a mean-field microkinetic model on r2SCAN+rVV10//rev-vdW-DF2 (worse than guessing on published processes) run on thermal ALD of Ru on Ru(0001) from Ru(MeCp)2, then O2, then H2, doses: 10 Pa for 2 s then 100 Pa for 10 s then 100 Pa for 10 s, with 5 s purges (remark: this model missed its lab check; the model has no sink for the precursor's carbon, so any that stays limits growth; self-limited growth) finished: net Ru gain per ALD cycle at a substrate temperature of 300 °C = 1.5 atoms/nm², net Ru gain per ALD cycle at a substrate temperature of 400 °C = 1.5 atoms/nm²